First-principles data

* NiUO4 (Imma): Boltzmann equation in r²SCAN+U (remark: without scattering by spins) r2SCAN+U Boltzmann-transport phonon thermal conductivity anisotropy factor (highest/lowest direction) at room temperature 1.24, minimum over directions of the lattice thermal conductivity κ_l at room temperature from Boltzmann transport using r2SCAN with a Hubbard U correction 5.84 W/(m·K), Tr(κ_ph)/3 at room temperature from the phonon Boltzmann equation at the r2SCAN+U level 6.77 W/(m·K)
* InCo4O8 (F-43m): Boltzmann equation in r²SCAN+U (remark: without scattering by spins) r2SCAN+U Boltzmann-transport phonon thermal conductivity anisotropy factor (highest/lowest direction) at room temperature 1.07, minimum over directions of the lattice thermal conductivity κ_l at room temperature from Boltzmann transport using r2SCAN with a Hubbard U correction 17.41 W/(m·K), isotropically averaged lattice contribution to the thermal conductivity at room temperature (DFT+U, r2SCAN functional) 18.0 W/(m·K)
* YMoO3 (Pnma): Boltzmann equation in r²SCAN+U (remark: without scattering by spins) r2SCAN+U Boltzmann-transport phonon thermal conductivity anisotropy factor (highest/lowest direction) at room temperature 1.41, minimum over directions of the lattice thermal conductivity κ_l at room temperature from Boltzmann transport using r2SCAN with a Hubbard U correction 1.62 W/(m·K), Tr(κ_ph)/3 at room temperature from the phonon Boltzmann equation at the r2SCAN+U level 1.96 W/(m·K), κ_l,avg at room temperature and grain size d = 50 nm from r²SCAN+U 1.7 W/(m·K)
* FeCu5O8 (F-43m): Boltzmann equation in r²SCAN+U (remark: without scattering by spins) r2SCAN+U Boltzmann-transport phonon thermal conductivity anisotropy factor (highest/lowest direction) at room temperature 1.00, minimum over directions of the lattice thermal conductivity κ_l at room temperature from Boltzmann transport using r2SCAN with a Hubbard U correction 14.52 W/(m·K), isotropically averaged lattice contribution to the thermal conductivity at room temperature (DFT+U, r2SCAN functional) 14.52 W/(m·K)
* dibarium ferrite (P4/mmm): Boltzmann equation in r²SCAN+U (remark: without scattering by spins) r2SCAN+U Boltzmann-transport phonon thermal conductivity anisotropy factor (highest/lowest direction) at room temperature 1.46, minimum over directions of the lattice thermal conductivity κ_l at room temperature from Boltzmann transport using r2SCAN with a Hubbard U correction 3.88 W/(m·K), isotropically averaged lattice contribution to the thermal conductivity at room temperature (DFT+U, r2SCAN functional) 5.07 W/(m·K)
* Mn2VO5 (C2/c): Boltzmann equation in r²SCAN+U (remark: without scattering by spins) r2SCAN+U Boltzmann-transport phonon thermal conductivity anisotropy factor (highest/lowest direction) at room temperature 1.87, minimum over directions of the lattice thermal conductivity κ_l at room temperature from Boltzmann transport using r2SCAN with a Hubbard U correction 2.61 W/(m·K), Tr(κ_ph)/3 at room temperature from the phonon Boltzmann equation at the r2SCAN+U level 3.62 W/(m·K), κ_l,avg at room temperature and grain size d = 50 nm from r²SCAN+U 2.7 W/(m·K)
* CoNaRbO3 (C2/c): Boltzmann equation in r²SCAN+U (remark: without scattering by spins) r2SCAN+U Boltzmann-transport phonon thermal conductivity anisotropy factor (highest/lowest direction) at room temperature 2.64, minimum over directions of the lattice thermal conductivity κ_l at room temperature from Boltzmann transport using r2SCAN with a Hubbard U correction 2.41 W/(m·K), isotropically averaged lattice contribution to the thermal conductivity at room temperature (DFT+U, r2SCAN functional) 3.90 W/(m·K)
* Co2Te3O8 (C2/c): Boltzmann equation in r²SCAN+U (remark: without scattering by spins) r2SCAN+U Boltzmann-transport phonon thermal conductivity anisotropy factor (highest/lowest direction) at room temperature 1.28, minimum over directions of the lattice thermal conductivity κ_l at room temperature from Boltzmann transport using r2SCAN with a Hubbard U correction 2.37 W/(m·K), isotropically averaged lattice contribution to the thermal conductivity at room temperature (DFT+U, r2SCAN functional) 2.62 W/(m·K)
* Y3VO6 (R-3): Boltzmann equation in r²SCAN+U (remark: without scattering by spins) r2SCAN+U Boltzmann-transport phonon thermal conductivity anisotropy factor (highest/lowest direction) at room temperature 1.06, minimum over directions of the lattice thermal conductivity κ_l at room temperature from Boltzmann transport using r2SCAN with a Hubbard U correction 4.34 W/(m·K), isotropically averaged lattice contribution to the thermal conductivity at room temperature (DFT+U, r2SCAN functional) 4.50 W/(m·K)
* Zr2MnO6 (C2/m): Boltzmann equation in r²SCAN+U (remark: without scattering by spins) r2SCAN+U Boltzmann-transport phonon thermal conductivity anisotropy factor (highest/lowest direction) at room temperature 1.45, minimum over directions of the lattice thermal conductivity κ_l at room temperature from Boltzmann transport using r2SCAN with a Hubbard U correction 11.59 W/(m·K), isotropically averaged lattice contribution to the thermal conductivity at room temperature (DFT+U, r2SCAN functional) 14.8 W/(m·K)
* Cr4Mn5O12 (P-1): Boltzmann equation in r²SCAN+U (remark: without scattering by spins) r2SCAN+U Boltzmann-transport phonon thermal conductivity anisotropy factor (highest/lowest direction) at room temperature 1.14, minimum over directions of the lattice thermal conductivity κ_l at room temperature from Boltzmann transport using r2SCAN with a Hubbard U correction 14.36 W/(m·K), isotropically averaged lattice contribution to the thermal conductivity at room temperature (DFT+U, r2SCAN functional) 15.4 W/(m·K)
* Ni4B2S6O25 (P-3): Boltzmann equation in r²SCAN+U (remark: without scattering by spins) r2SCAN+U Boltzmann-transport phonon thermal conductivity anisotropy factor (highest/lowest direction) at room temperature 1.00, minimum over directions of the lattice thermal conductivity κ_l at room temperature from Boltzmann transport using r2SCAN with a Hubbard U correction 4.19 W/(m·K), isotropically averaged lattice contribution to the thermal conductivity at room temperature (DFT+U, r2SCAN functional) 4.19 W/(m·K)
* FeAs2O6 (P-31m): Boltzmann equation in r²SCAN+U (remark: without scattering by spins) r2SCAN+U Boltzmann-transport phonon thermal conductivity anisotropy factor (highest/lowest direction) at room temperature 2.37, lowest directional κ_L at room temperature (r²SCAN+U) 9.29 W/(m·K), Tr(κ_ph)/3 at room temperature from the phonon Boltzmann equation at the r2SCAN+U level 17.32 W/(m·K)
* CoFe3P4O16 (Pm): Boltzmann equation in r²SCAN+U (remark: without scattering by spins) r2SCAN+U Boltzmann-transport phonon thermal conductivity anisotropy factor (highest/lowest direction) at room temperature 1.02, minimum over directions of the lattice thermal conductivity κ_l at room temperature from Boltzmann transport using r2SCAN with a Hubbard U correction 6.77 W/(m·K), isotropically averaged lattice contribution to the thermal conductivity at room temperature (DFT+U, r2SCAN functional) 6.80 W/(m·K)
* monoclinic wolframite-type copper(II) tungstate: Boltzmann equation in r²SCAN+U (remark: without scattering by spins) r2SCAN+U Boltzmann-transport phonon thermal conductivity anisotropy factor (highest/lowest direction) at room temperature 1.85, minimum over directions of the lattice thermal conductivity κ_l at room temperature from Boltzmann transport using r2SCAN with a Hubbard U correction 5.00 W/(m·K), Tr(κ_ph)/3 at room temperature from the phonon Boltzmann equation at the r2SCAN+U level 6.93 W/(m·K)
* nickel sulphate (Cmcm): Boltzmann equation in r²SCAN+U (remark: without scattering by spins) r2SCAN+U Boltzmann-transport phonon thermal conductivity anisotropy factor (highest/lowest direction) at room temperature 1.40, minimum over directions of the lattice thermal conductivity κ_l at room temperature from Boltzmann transport using r2SCAN with a Hubbard U correction 9.43 W/(m·K), isotropically averaged lattice contribution to the thermal conductivity at room temperature (DFT+U, r2SCAN functional) 10.71 W/(m·K)